ordered PbSnSe0.75Te1.25 (Cm, No. 8), neutral antisite selenium on the tellurium sublattice (site 1 of 4), 32-atom supercell, elemental reference states by PET-OMat-S (machine-learned potential) -> formation energy -0.28 eV
ordered Ta0.25Nb0.75Co2 (P3m1, No. 156), neutral cobalt vacancy defect (site 1 of 4), 36-atom supercell, elemental reference states by DFT-PBEsol -> formation energy 2.31 eV
ordered Sn0.25Ge0.625Si0.125 (Pm, No. 6), neutral germanium vacancy defect (site 5 of 5), 32-atom supercell, elemental reference states by DFT-PBEsol -> formation energy 1.89 eV
In3Sc2Y2N7 (C2/m, No. 12), neutral yttrium vacancy defect, 42-atom supercell, elemental reference states by WC (remark: doubtful: it includes the strain energy of another functional's geometry) -> formation energy 8.61 eV
PtHf3Se8 (P-3m1, No. 164), neutral selenium vacancy defect (site 4 of 4), 36-atom supercell, elemental reference states by rVV10 -> formation energy 3.53 eV
Ga3In4Te6Se (P-1, No. 2), neutral antisite tellurium on the gallium sublattice (site 1 of 2), 28-atom supercell, elemental reference states by DFT-PBEsol -> formation energy 0.73 eV
La2Pd3AuAs4 (P-4m2), neutral Pd vacancy (5-fold site), 30-atom cell, from the pure elements by MS0 (remark: doubtful: it includes the strain energy of another functional's geometry) -> formation energy 1.76 eV
Al5InPAs5 (P1, No. 1), neutral arsenic vacancy defect (site 1 of 5), 36-atom supercell, elemental reference states by MACE-MPA-0 (machine-learned potential) -> formation energy 2.79 eV
AuMgF5 (P-1, No. 2), neutral gold vacancy defect, 28-atom supercell, elemental reference states by SevenNet-0 (machine-learned potential) -> formation energy 5.13 eV
PdFe15 (Pm-3m, No. 221), neutral iron vacancy defect (site 1 of 4), in the iron-rich limit, using a cell of 32 atoms by DFT-PBEsol -> formation energy 1.93 eV
Hf3Zr3VBi2 (P31m), neutral Zr-on-Bi antisite, 27-atom cell, from the pure elements by SevenNet-l3i5 (machine-learned potential) -> formation energy 1.69 eV
ordered Hf0.5Zr0.25Ti0.25Te2, neutral hafnium vacancy defect in a sheet, 36-atom supercell, elemental reference states by DFT-HSE06 (remark: doubtful: it includes the strain energy of another functional's geometry) -> formation energy 5.47 eV
Ti2NbMn3 (P4/mmm), neutral Nb-on-Mn antisite (next to 8 Ti), 24-atom cell, from the pure elements by DFT-r2SCAN -> formation energy 1.12 eV
CaScPt2Ga2 (P-3m1), neutral Pt-on-Ga antisite, 36-atom cell, from the pure elements by DFT-r2SCAN (remark: doubtful) -> formation energy 0.37 eV
Zr3SeTe5 (P3m1), neutral H interstitial, 36-atom cell, from the pure elements by MACE-MPA-0 (machine-learned potential) (remark: doubtful: it includes the strain energy of another functional's geometry) -> formation energy 0.54 eV
Zr4CoCu3 (Pmm2), neutral Zr-on-Co antisite, 32-atom cell, from the pure elements by DFT-r2SCAN -> formation energy 1.60 eV
In2Mg (I4/mmm, No. 139), neutral indium vacancy defect, in the magnesium-rich limit, using a cell of 27 atoms by DFT (LDA) (remark: doubtful: it includes the strain energy of another functional's geometry) -> formation energy 0.41 eV
Ni6HfSi4 (P-6m2, No. 187), neutral hydrogen interstitial, 33-atom supercell, elemental reference states by SevenNet-l3i5 (machine-learned potential) -> formation energy 0.70 eV
ZrTaSe2Te2 (P-3m1), neutral Te interstitial, 24-atom cell, from the pure elements by MS2 (remark: doubtful: it includes the strain energy of another functional's geometry) -> formation energy 1.67 eV
TaNb2W3C3 (P3m1), neutral Nb-on-Ta antisite, 36-atom cell, from the pure elements by DFT-HSE06 (remark: doubtful: it includes the strain energy of another functional's geometry) -> formation energy 0.11 eV
Ti5Pd3 (P4/mmm), neutral Pd-on-Ti antisite (site 3 of 3), 32-atom cell, Ti-rich by DFT-PBEsol -> formation energy 1.42 eV
Nb3Te2 (I4/mmm, No. 139), neutral niobium vacancy defect (9-fold site), in the tellurium-rich limit, using a cell of 25 atoms by r²SCAN+rVV10 (remark: doubtful: it includes the strain energy of another functional's geometry) -> formation energy 1.36 eV
Al2InAs3 (P1, No. 1), neutral indium vacancy defect (site 2 of 2), 24-atom supercell, elemental reference states by DFT-r2SCAN -> formation energy 3.65 eV
AlPtTcTi (F-43m, No. 216), neutral platinum vacancy defect, 32-atom supercell, elemental reference states by DFT-r2SCAN -> formation energy 4.66 eV
AgYNa2I6 (R3, No. 146), neutral iodine vacancy defect (4-fold site), 30-atom supercell, elemental reference states by vdW-DF2 (remark: doubtful: it includes the strain energy of another functional's geometry) -> formation energy 3.00 eV
ordered PtS0.5Se0.5 (P-4m2, No. 115), neutral selenium vacancy defect, 32-atom supercell, elemental reference states by DFT-HSE06 (remark: doubtful: it includes the strain energy of another functional's geometry) -> formation energy 4.10 eV
Ir2Pt6GeSi7 (Pm), neutral Si vacancy (site 2 of 7), 32-atom cell, from the pure elements by DFT-HSE06 (remark: doubtful: it includes the strain energy of another functional's geometry) -> formation energy 2.07 eV
In3Ag4Au5 (Cm, No. 8), neutral indium vacancy defect (next to 3 Ag, 5 Au and 4 In), 36-atom supercell, elemental reference states by DFT-HSE06 (remark: doubtful: it includes the strain energy of another functional's geometry) -> formation energy 0.69 eV
ordered MoS0.5Se1.5 (Pmm2, No. 25), neutral molybdenum vacancy defect (site 4 of 4), 48-atom supercell, elemental reference states by rVV10 (remark: doubtful) -> formation energy 5.22 eV
CoYSb2 (P4/nmm, No. 129), neutral hydrogen interstitial, 32-atom supercell, elemental reference states by DFT-PBEsol -> formation energy 0.25 eV
VWS3Te (P3m1, No. 156), neutral sulfur vacancy defect (site 5 of 6), 36-atom supercell, elemental reference states by rVV10 -> formation energy 1.31 eV
AlIn5P3As3 (P1, No. 1), neutral phosphorus vacancy defect (site 3 of 3), 24-atom supercell, elemental reference states by MACE-MPA-0 (machine-learned potential) -> formation energy 2.33 eV